[PBEsol+DMFT at 600 K] α-MoCl3 (C2/m): magnetic ions' share of the states at the poorer edge of that gap = 76 %
[PBEsol+DMFT at 600 K] La2FeO2S2 (Pccm), double counting: following, kelvin: 600: magnetic ions' share of the states at the poorer edge of that gap = 61 %
[PBEsol+DMFT at 600 K] Li2CoTeO6 (P1), double counting: following, kelvin: 600: magnetic ions' share of the states at the poorer edge of that gap = 71 %
[PBEsol+DMFT at 600 K] Nd2NiGaO6 (P-1, no. 2), double counting: following, kelvin: 600 (remark: 4f levels left out): magnetic ions' share of the states at the poorer edge of that gap = 0.0 %
[PBEsol+DMFT at 600 K] Na3CrCl6 (P-31c, no. 163): magnetic ions' share of the states at the poorer edge of that gap = 68 %
[PBEsol+DMFT at 600 K] Na2Tl3MnO4 (P1, no. 1), double counting: following, kelvin: 600: magnetic ions' share of the states at the poorer edge of that gap = 30 %
[PBEsol+DMFT at 600 K] Li2CuO2 (Immm, no. 71), double counting: following, kelvin: 600: magnetic ions' share of the states at the poorer edge of that gap = 45 %
[PBEsol+DMFT at 600 K] Sr2Cu3O5 (Cmmm, no. 65), double counting: following, kelvin: 600: magnetic ions' share of the states at the poorer edge of that gap = 0.0 %
[PBEsol+DMFT at 600 K] Ca2NiWO6 (P21/c): magnetic ions' share of the states at the poorer edge of that gap = 1 %
[PBEsol+DMFT at 600 K] α-Mn3O4, double counting: following, kelvin: 600: magnetic ions' share of the states at the poorer edge of that gap = 61 %
[PBEsol+DMFT at 600 K] MnSc2Se4 (Fd-3m), double counting: following, kelvin: 600: magnetic ions' share of the states at the poorer edge of that gap = 0.0 %
[PBEsol+DMFT at 600 K] Li2CoO3 (C2/m, no. 12), double counting: following, kelvin: 600: magnetic ions' share of the states at the poorer edge of that gap = 0.0 %